Calculated properties

Calculations on Sn2InNi3 [P6/mmm] (+1.5% biaxial strain parallel to (0001)) with LDA yield a DOS within ~0.2 eV of E_F of 0.371 states/eV per atom. Calculations on Ta4Cr3 [P6/mmm] (+3.6% uniaxial strain along [0001]) with HSE06 yield a DOS within ~0.2 eV of E_F of 0.610 states/eV per atom, an energy relative to the unstrained structure of 18.52 meV atom⁻¹ and a uniaxial normal stress (compression negative) of 10.64 GPa. Calculations on Y2ZnSi [Amm2] with r2SCAN+SOC yield a DOS within ~0.2 eV of E_F of 0.846 states/eV per atom and an average Fermi velocity of 2.542 10⁵ m/s. Calculations on AgRhMoW [Pmmm] with GAM yield a DOS within ~0.2 eV of E_F of 1.036 states/eV per atom, an average Fermi velocity of 3.080 10⁵ m/s, an isotropically averaged Drude plasma energy of 4.895 eV and a ⟨ρλ⟩ (orientational average) of 8.430 10⁻¹⁶ Ω m².